Computed values

MnFeAl₄ (F222); DFT (r2SCAN); largest atomic moment: 2.77 μB; magnetisation: 0.14 T; size of the spin polarisation at Fermi level: 88 %; lead of parallel spins over the best other order: -161.3 meV per magnetic atom
CsRuOBr4 (P42/mmc); DFT (r2SCAN); formation energy: -0.95 eV per atom
V3O2 (P4/nmm); DFT (r2SCAN); density: 5.89 g/cm³; cohesive energy: 5.71 eV/atom
Li₂Ni₃P₃ (P4/nmm); DFT (r2SCAN); formation energy: -0.65 eV per atom
K₂B₁₁C (I4mm); DFT (r2SCAN); density: 2.41 g/cm³; energy above competing phases: 5 meV/atom; cohesive energy: 5.66 eV/atom; states at Fermi level: 0.13 per eV per atom
Sr2Fe2O5 (I-42m); r2SCAN+U; density: 4.86 g/cm³; energy above competing phases: 87 meV/atom
CdFeF5 (C2/c); a test of r2SCAN+U's magnetic order (no splitting calculated); mean altermagnetic splitting in HSE06: 0.000 eV
K2OsCOBr5 (Pnma); r2SCAN+rVV10; formation energy: -1.11 eV per atom